Calculated properties

## TaWMoSi₆ (Cm, monoclinic), neutral H interstitial defect (Hᵢ), 27-atom cell, from the pure elements
SCAN results
remark: doubtful: it includes the strain energy of another functional's geometry
E_form: 0.7 eV

## Co₂NiSi₆ (Immm, orthorhombic), neutral Si-on-Co antisite defect (Si_Co), 36-atom cell, from the pure elements
r2SCAN results
E_form: 3.3 eV

## magnesium silicon nitride(10-10) surface (R-3m, rhombohedral), 6.5 Å film
PET-OMat-S (machine-learned potential) results
γ_surf: 3.0 J m⁻²

## Ni₃Pt₅GeSi₃ (Pm, monoclinic)
PBEsol results
DOS within ~0.4 eV of EF: 0.293 states/eV per atom

## ordered Hf₀.₅Ti₀.₅O₂(100) surface (Pmma, orthorhombic), 7.8 Å film
HSE06 results
calculated direct gap Eg,dir: 4.370 eV

## ScGe₂TaO₈ (I-4, tetragonal)
SevenNet-l3i5+D3(BJ) (machine-learned potential) results
atomic volume: 10 A^3/atom

## NaCaHSiO₄ (P2₁, monoclinic)
r2SCAN results
remark: doubtful: it includes the strain energy of another functional's geometry
formation energy: -2.7 eV/atom

## Hf₃WSi₈ (Amm2, orthorhombic), Ta on the Hf site (Ta_Hf) (site 2 of 2), 1 in 12
PW91 results
remark: doubtful: the cells may differ in a second way, such as a distortion that only some of them made, so their differences needn't come from the stated change
DOS within ~0.4 eV of EF: 0.376 states/eV per atom

## BaSrHf₂Se₁₂, sheet
PBE results
remark: doubtful
DOS within ~0.4 eV of EF: 0.394 states/eV per atom

## ordered NiGe₀.₂₅Si₀.₇₅ (R3, rhombohedral), Pd on the Ni site (Pd_Ni) (next to 1 Ge, 6 Ni and 6 Si), 12.5% Pd
rSCAN results
DOS within ~0.4 eV of EF: 0.363 states/eV per atom

## CaFI(11-20) surface (P6₃/mmc, hexagonal), 5.5 Å film
LDA results
electron affinity (EA): 1.6 eV

## ZrVSi (P4/nmm, tetragonal)
PBE results
DOS within ~0.4 eV of EF: 0.552 states/eV per atom

## In₃GaAs₂Sb₂ (Pm, monoclinic), neutral In interstitial (Inᵢ), 32-atom cell, from the pure elements
MACE-MPA-0 (machine-learned potential) results
E_form: 0.7 eV

## TaGaAs(001) surface (C2, monoclinic), 18.0 Å film
MACE-MPA-0 (machine-learned potential) results
γ_surf: 1.2 J m⁻²

## palladium, (001) film, about 14 Å thick, with Rh for the outermost Pd
PBE results
DOS within ~0.2 eV of EF: 2.205 states/eV per atom

## Si₃CGe₂(11-20) surface (P3m1, trigonal), 3.6 Å film
AM05 results
calculated direct gap Eg,dir: 0.707 eV

## ordered Cd₀.₅Hg₀.₅S(11-20) surface (P3m1, trigonal), 4.2 Å film
PBE results
VBM depth below vacuum: 5.9 eV

## cubic cadmium selenide (F-43m, cubic)
WC results
B0: 54 GPa
measured: CdSe (P63mc): bulk modulus = 53.2 GPa (ultrasonics)

## SnSSe (P6₃mc, hexagonal)
PBE+D3(BJ) results
a-axis length: 3.751 Å
cell length c: 11.91 Å
crystal density: 5.260 g/cm³
mean nearest-neighbor separation: 2.644 Å
mean spacing of neighbouring layers: 5.953 Å

## orthorhombic calcium chloride (Pnnm, orthorhombic)
PBEsol results
a-axis length: 6.199 Å
b lattice parameter: 6.418 Å
cell length c: 4.128 Å
measured: a = 6.24, c = 4.2 Å (on the paper's own axes)

## ordered Ge₀.₅Si₀.₅O₂ (Cmmm, orthorhombic), Sb on the Ge site (Sb_Ge), 1 in 4
r2SCAN results
substitutional energy: 4.0 eV

## Ti₃TaNb₂C₆ (P2/m, monoclinic)
AM05 results
remark: doubtful: it includes the strain energy of another functional's geometry
enthalpy of mixing ΔH_mix from the P2/m end members TiTaC₂ and TiNbC₂: 0.364 meV/atom

## stannite CuZn₂InSe₄, neutral Cu-on-Se antisite defect (Cu_Se), 32-atom cell, from the pure elements
PET-OMat-S (machine-learned potential) results
E_form: 3.1 eV

## Ga₂AlSb₃(11-20) surface (P3m1, trigonal), 6.5 Å film
LDA results
mean nearest-neighbor separation: 2.630 Å
slab thickness between the outermost nuclei: 4.872 Å
shortest interatomic distance d_min: 2.612 Å

## AgCuF₄ (P2₁/c, monoclinic)
PBE+D3(BJ) results
mean spacing of neighbouring layers: 2.852 Å

## ScInGaN₃ (Cm, monoclinic)
PBEsol results
atomic volume: 14 A^3/atom

## FeAlF₅ (Immm, orthorhombic)
PBE results
max. atomic spin moment ms: 3.335 μ_B

## wurtzite CdO (P63mc)
PBE+D3 results
calculated widest band gap in the vicinity of the Fermi level: 0.230 eV
calculated HOMO-LUMO gap: 0.000 eV
measured: CdO (Fm-3m): optical gap = 2.5 eV

## Si₆C₅Ge (Cm, monoclinic), Ga on the Si site (Ga_Si) (site 2 of 6), 16.7% Ga
PBE results
a-axis length: 10.99 Å
b lattice parameter: 3.138 Å
cell length c: 9.740 Å
mean distance between the dopant and the closest atom: 1.997 Å
volume change per atom: 1.570 %

## Li₂AuGa(110) surface (F-43m, cubic), 10.9 Å film
r2SCAN results
WF: 3.9 eV

## Ga2Al2Sb3As (R3m), (11-20) surface, 10.8 Å film
PET-OMAD-S (machine-learned potential) results
γ_surf: 0.5 J m⁻²

## ordered Ga₀.₈Al₀.₂P(11-20) surface (R3m, rhombohedral), 3.8 Å film
LDA results
remark: doubtful: it includes the strain energy of another functional's geometry
γ_surf: 0.9 J m⁻²